DFT results

With HSE03, we obtain for the (101) face of Ag3 Te2 [#113] (slab thickness = 8.3 Å) (remark: doubtful: it includes the strain energy of another functional's geometry) a surface energy of 0.18 J/m2.
With SOGGA, we obtain for the (100) face of C1 P1 Ru2 Y1 [#63] (slab thickness = 7.5 Å) (remark: doubtful: it includes the strain energy of another functional's geometry) a surface energy of 2.41 J/m2.
With DFT (PBEsol), we obtain for the (100) face of Cl2 F2 Fr2 Hg1 [#139] (slab thickness = 9.9 Å) a surface energy of 0.18 J/m2.
Calculations on the (11-20) surface of SrGaSiH [P3m1] (6.2 Å film) with DFT (PBEsol) yield a surface energy of 0.96 J/m2.
With HSE06 hybrid DFT, we obtain for the (001) surface of YAgS2 [P-421m] (12.2 Å film) a surface energy of 0.56 J/m2.
With PET-OMat-S (machine-learned potential), we obtain for the (11-20) face of Al2 C2 Hf3 V1 [#156] (slab thickness = 4.7 Å) a surface energy of 2.15 J/m2.
Calculations on the (001) face of I3 Rb1 Zn1 [#12] (slab thickness = 17.5 Å) with DFT (PBEsol) yield a surface energy of 0.05 J/m2.
With SevenNet-0 (machine-learned potential), we obtain for the (100) face of F2 I1 O2 Rb1 [#29] (slab thickness = 12.7 Å) a surface energy of 0.18 J/m2.